Calculated properties

ordered Sn0.5Ge0.5STe0.25Se0.75, two-dimensional crystal | PET-MAD-S 1.6 (machine-learned potential) | mixing enthalpy ΔH_mix with respect to SnGeS2Se2 and SnGeS2Te2 in the same 2D structure: 0.169 meV atom⁻¹